Q: What does r2SCAN give for CuNiO4 in Imma, No. 74?
A: The largest spin moment on one atom is 0.492 μB.

Q: What does r2SCAN give for a neutral N vacancy in wurtzite AlN in P63mc (36-atom cell, Al-rich)?
A: The formation energy is 3.5 eV.